Computed values

In the lab, LaNi5 (P6/mmm) shows a formation enthalpy of -158.9 kJ/mol (CaCu5 type).
Q: What does rVV10 give for CaCu5-type LaNi5 [No. 191]?
A: The formation energy is -0.29 eV per atom.